[r2SCAN meta-GGA] Y8GaSe4S3 [R-3m]: hyperbolic bandwidth = 0.00 eV, mean imaginary dielectric constant ε₂ due to interband transitions at wavelengths of 800 to 2500 nm = 18
[r2SCAN meta-GGA] NbPd7 [I4/mmm]: hyperbolic bandwidth = 0.00 eV, mean imaginary dielectric constant ε₂ due to interband transitions at wavelengths of 800 to 2500 nm = 58